DFT results

Q: What does r2SCAN+U give for CaMg6VO8 in P4/mmm?
A: The largest on-site spin moment (sphere-integrated) is 2.22 Bohr magnetons.